Simulation summary

Calculations on FH₆N₂Rb (C2/c, monoclinic) with HSE06 hybrid DFT yield a theoretical band gap of 6.13 eV. Calculations on ordered Ba₀.₄Sr₀.₄Ca₀.₂TiO₃ (Pm, monoclinic) with HSE06 hybrid DFT yield a theoretical band gap of 3.43 eV. Calculations on O₄Pd₃Tl (Fm-3m, cubic) with GW (G0W0@r2SCAN) yield a theoretical band gap of 2.10 eV. Calculations on Mg₃O₄V (P2/c, monoclinic) with HSE06 hybrid DFT yield a theoretical band gap of 3.38 eV.